| Formula | Symmetry | Theory | Magnetization M [μ_B/atom] |
|---|---|---|---|
| BeGa2I4 | P21/c | r²SCAN+rVV10 | 0.00 |
| RbNaTiO3 | Cmcm, #63 | r2SCAN | 0.00 |
| K2Cu9S6 | Pm, #6 | r2SCAN | 0.00 |
| MgO | - | PBEsol | 0.00 |
| La7Pd3 | P6_3mc, #186 | r2SCAN | 0.00 |
| CsPt4Ga4 | I4/m, #87 | r²SCAN+rVV10 | 0.00 |
| CoTaS4 | P21/m | r²SCAN+rVV10 | 0.00 |
| YScNi | Fmmm | PBE | 0.00 |
| Au2ZrSn | Fm-3m, #225 | r2SCAN | 0.00 |
| vacancy-ordered double perovskite Cs2ZrCl6 | - | r²SCAN+rVV10 | 0.00 |
| ilmenite-type TlSbO3 | - | r²SCAN+rVV10 | 0.00 |
| ZrIrPt | Pnma, #62 | r2SCAN | 0.00 |